Simulation summary

According to r2SCAN meta-GGA, Ag_Al in Al (aluminium) (I4/mmm) (1-in-36 replacement) (remark: doubtful: it includes the strain energy of another functional's geometry) has a ΔE_sub of 0.23 eV.

According to GGA-PBE, Sb_Ge in Ti2SiGe (P2/m) (at a (001) biaxial strain of +1.5% (ordered structure's axes), site fraction 1/6) (remark: doubtful: it includes the strain energy of another functional's geometry) has a ΔE_sub of 0.67 eV.

At the GGA-PBEsol level, As substituting for S in MgCo2S4 (Fd-3m) (1 in 16) shows a ΔE_sub of 1.54 eV.

According to r2SCAN meta-GGA, vanadium on the scandium site in NiAs-type scandium monotelluride (+1% biaxial strain in the (0001) plane, 1/18 doping) (remark: doubtful: it includes the strain energy of another functional's geometry) has a ΔE_sub of 1.75 eV.